Simulation summary

## ZnGeH₆ (R3̄, #148)
DFT-LDA results
average volume per atom: 10.0 Å³ per atom

## Ru₅Ge (Cmmm, #65), +1.5% shear deformation between [001] and [100]
r²SCAN results
average DOS within approximately ±0.2 eV of the Fermi level: 1.037 states/eV per atom
E_strain: 1.922 meV atom⁻¹
shear component of the stress tensor: 2.948 GPa